At the RPBE-D3//r2SCAN+rVV10 level, Hf(OEt)4 adsorbed on amorphous SiO2 with 4.1 OH per nm² (coverage 0.34 per nm², intact) (remark: the same calculation in r2SCAN+rVV10 missed its lab check; one small patch, and a learned potential made the glass; counts from the monomer, though the vapour can be largely dimers; the surface is metastable, as it has a lower form; at best metastable, as a reacted form is lower in r2SCAN+rVV10) shows an adsorption energy (negative if bound) of -1.31 eV.